Computed values

crystal & space group & system & theory & result \\
\hline
chromium vanadate (CrVO4) & #12 & - & derived from displacements and Berry phases for the dielectric response (r2SCAN+U) & lowest polar phonon frequency 93 cm⁻¹ \\
Ta10Ga5GeC2 & Pmma & (031) surface & r2SCAN meta-GGA & surface energy σ 2.4 J m⁻² \\